Computed values

Tl2NiMnO6 in R3, rhombohedral
functional: r2SCAN+U
mass density: 8.72 g cm⁻³
energy relative to competing phases: 74 meV/atom